Simulation summary

Within r2SCAN+rVV10, Rb2Tl4O7 in P-31m is found to have a D_calc of 8.30 g cm⁻³, a decomposition energy (negative if stable) of 27 meV atom⁻¹ and a crystal binding energy relative to isolated atoms of 3.42 eV atom⁻¹.
Within r2SCAN+rVV10, BaSrHfSnO6 in F-43m is found to have a D_calc of 7.40 g cm⁻³, a decomposition energy (negative if stable) of 19 meV atom⁻¹ and a crystal binding energy relative to isolated atoms of 6.28 eV atom⁻¹.
Within r2SCAN, Sr3Au11 in Immm, No. 71 is found to have a D_calc of 12.93 g cm⁻³, a decomposition energy (negative if stable) of 12 meV atom⁻¹, a crystal binding energy relative to isolated atoms of 3.63 eV atom⁻¹ and a DOS at EF of 0.24 per eV per atom.
Na2Pd2Sb in C2/c, No. 15 was studied in r2SCAN, where its D_calc equals 5.73 g cm⁻³, its decomposition energy (negative if stable) equals 88 meV atom⁻¹, its crystal binding energy relative to isolated atoms equals 2.99 eV atom⁻¹ and its DOS at EF equals 0.19 per eV per atom.